DFT results

cubic Ir (iridium) [Fm-3m, No. 225], suspended (100)-oriented film, 1.16 nm in thickness,, 6 ML, T = 300 K, I ∥ [011] / PBEsol on rescaled r2SCAN geometries (remark: not checked against measurements) / ballistic conductance per width G/W at -0.2 eV relative to the Fermi level 26.4 G₀/nm / ballistic conductance per width G/W at -0.1 eV relative to the Fermi level 26.2 G₀/nm / ballistic conductance per width G/W at +0.1 eV relative to the Fermi level 24.2 G₀/nm / ballistic conductance per width G/W at +0.2 eV relative to the Fermi level 23.9 G₀/nm
Rh [Fm-3m], free-standing 1.21 nm thick (110) film, 9 atomic layers, 300 K, current along [1-10] / PBEsol + non-self-consistent spin-orbit coupling on rescaled r2SCAN geometries (remark: not checked against measurements; functionals differ widely on its moments) / ballistic conductance per width G/W at -0.2 eV relative to the Fermi level 24.3 G₀/nm / ballistic conductance per width G/W at -0.1 eV relative to the Fermi level 25.3 G₀/nm / ballistic conductance per width G/W at +0.1 eV relative to the Fermi level 25.1 G₀/nm / ballistic conductance per width G/W at +0.2 eV relative to the Fermi level 26.2 G₀/nm
cubic NiAl (nickel monoaluminide) [Pm-3m, No. 221], suspended (111)-oriented film, 1.07 nm in thickness,, thickness 13 atomic layers, two Al-terminated surfaces, plus an ordered top-side N adlayer, areal density 7.1 at./nm², T = 300 K, I ∥ [1-21] / DFT-r2SCAN (remark: not checked against measurements) / G_ball/W 8.64 G₀/nm / conductance per unit cross-section in the ballistic limit 0.623 ×10¹⁵ S/m² / ballistic conductance per area normalized to the bulk value 0.595 / σ/σ_bulk in the constant relaxation time approximation with τ = τ_bulk 0.378 / ballistic conductance ratio G/G_clean (same crystallographic direction) 0.918
Mo [Im-3m], free-standing 0.73 nm thick (111) film, 8 atomic layers, with 5.8 F atoms/nm² adsorbed in an ordered layer on the top face, 300 K, current along [10-1] / DFT-r2SCAN (remark: not checked against measurements) / ballistic conductance per width G/W at -0.2 eV relative to the Fermi level 5.89 G₀/nm / ballistic conductance per width G/W at -0.1 eV relative to the Fermi level 6.07 G₀/nm / ballistic conductance per width G/W at +0.1 eV relative to the Fermi level 4.72 G₀/nm / ballistic conductance per width G/W at +0.2 eV relative to the Fermi level 3.29 G₀/nm
cubic Pt (platinum) [Fm-3m, No. 225], suspended (100)-oriented film, 2.94 nm in thickness,, 15 ML, T = 300 K, I ∥ [001] / r2SCAN on rescaled PBEsol geometries (remark: not checked against measurements) / G_ball/W 62.9 G₀/nm / conductance per unit cross-section in the ballistic limit 1.65 ×10¹⁵ S/m² / ballistic conductance per area normalized to the bulk value 0.797 / σ/σ_bulk in the constant relaxation time approximation with τ = τ_bulk 0.626
cubic Al3Sc (scandium trialuminide) [Pm-3m, No. 221], suspended (111)-oriented film, 3.07 nm in thickness,, 13 ML, T = 300 K, I ∥ [1-21] / DFT-r2SCAN (remark: not checked against measurements) / ballistic conductance per width G/W at -0.2 eV relative to the Fermi level 17.3 G₀/nm / ballistic conductance per width G/W at -0.1 eV relative to the Fermi level 15.2 G₀/nm / ballistic conductance per width G/W at +0.1 eV relative to the Fermi level 14.8 G₀/nm / ballistic conductance per width G/W at +0.2 eV relative to the Fermi level 14.9 G₀/nm
Ru [P63/mmc], free-standing 1.71 nm thick (0001) film, 8 atomic layers, with 7.9 F atoms/nm² adsorbed in an ordered layer on the top face, 300 K, current along [1-100] / PBEsol on rescaled r2SCAN geometries (remark: not checked against measurements) / G_ball/W 30.6 G₀/nm / conductance per unit cross-section in the ballistic limit 1.40 ×10¹⁵ S/m² / ballistic conductance per area normalized to the bulk value 0.986 / σ/σ_bulk in the constant relaxation time approximation with τ = τ_bulk 0.775 / ballistic conductance ratio G/G_clean (same crystallographic direction) 0.916
CoSi2 [Fm-3m], free-standing 1.53 nm thick (111) film, 15 atomic layers, both faces Si-terminated and cut 0.77 Å above the next Co layer, 300 K, current along [1-21] / PBEsol on rescaled r2SCAN geometries (remark: not checked against measurements) / ballistic conductance per width G/W at -0.2 eV relative to the Fermi level 16.8 G₀/nm / ballistic conductance per width G/W at -0.1 eV relative to the Fermi level 16.0 G₀/nm / ballistic conductance per width G/W at +0.1 eV relative to the Fermi level 15.0 G₀/nm / ballistic conductance per width G/W at +0.2 eV relative to the Fermi level 13.1 G₀/nm
cubic Cu (copper) [Fm-3m, No. 225], suspended (111)-oriented film, 1.45 nm in thickness,, 7 ML, T = 300 K, I ∥ [10-1] / RPBE on rescaled r2SCAN geometries (remark: not checked against measurements) / G_ball/W 22.0 G₀/nm / conductance per unit cross-section in the ballistic limit 1.15 ×10¹⁵ S/m² / ballistic conductance per area normalized to the bulk value 1.03 / σ/σ_bulk in the constant relaxation time approximation with τ = τ_bulk 0.969
orthorhombic NiSi (nickel monosilicide) [Pnma, No. 62], suspended (010)-oriented film, 1.34 nm in thickness,, 8 ML, T = 300 K, I ∥ [100] / RPBE on rescaled r2SCAN geometries (remark: not checked against measurements) / ballistic conductance per width G/W at -0.2 eV relative to the Fermi level 8.15 G₀/nm / ballistic conductance per width G/W at -0.1 eV relative to the Fermi level 8.74 G₀/nm / ballistic conductance per width G/W at +0.1 eV relative to the Fermi level 10.6 G₀/nm / ballistic conductance per width G/W at +0.2 eV relative to the Fermi level 10.4 G₀/nm
CuAl2 [I4/mcm], free-standing 1.13 nm thick (110) film, 11 atomic layers, both faces Al-terminated and cut 0.77 Å above the next Cu layer, 300 K, current along [1-1-1] / RPBE on rescaled r2SCAN geometries (remark: not checked against measurements) / G_ball/W 12.9 G₀/nm / conductance per unit cross-section in the ballistic limit 0.869 ×10¹⁵ S/m² / ballistic conductance per area normalized to the bulk value 0.895 / σ/σ_bulk in the constant relaxation time approximation with τ = τ_bulk 0.789
cubic Au (gold) [Fm-3m, No. 225], suspended (110)-oriented film, 1.75 nm in thickness,, 12 ML, T = 300 K, I ∥ [001] / PBEsol + non-self-consistent spin-orbit coupling on rescaled r2SCAN geometries (remark: not checked against measurements) / G_ball/W 15.7 G₀/nm / conductance per unit cross-section in the ballistic limit 0.704 ×10¹⁵ S/m² / ballistic conductance per area normalized to the bulk value 0.796 / σ/σ_bulk in the constant relaxation time approximation with τ = τ_bulk 0.648
cubic RuAl (ruthenium monoaluminide) [Pm-3m, No. 221], suspended (100)-oriented film, 0.45 nm in thickness,, 3 atomic planes, both outermost planes Al, [011] transport at 300 K / RPBE on rescaled r2SCAN geometries (remark: not checked against measurements) / ballistic conductance per width G/W at -0.2 eV relative to the Fermi level 2.27 G₀/nm / ballistic conductance per width G/W at -0.1 eV relative to the Fermi level 2.85 G₀/nm / ballistic conductance per width G/W at +0.1 eV relative to the Fermi level 3.56 G₀/nm / ballistic conductance per width G/W at +0.2 eV relative to the Fermi level 3.97 G₀/nm